Calculated properties

CePt (Cmcm) / r²SCAN / states at the Fermi level: 1.84 per eV per atom
CoCr2GeO6 (R3) / r2SCAN+U / field gradient Vzz (Co): 10.3 ×10²¹ V/m² / field gradient's asymmetry (Co): 0.00 / quadrupole coupling size (Co): 105 MHz / highest NQR line (Co): 22.4 MHz / field gradient Vzz (Ge): 2.06 ×10²¹ V/m² / field gradient's asymmetry (Ge): 0.00
UNp<sub>2</sub>TaN<sub>4</sub> (P2/m) / r²SCAN / states at Fermi level with spin-orbit coupling: 0.60 per eV per atom
La5AuGa4 (P4/mmm) / r²SCAN / nearest neighbours (La–Ga): 3.25 Å / nearest neighbours (La–Au): 3.28 Å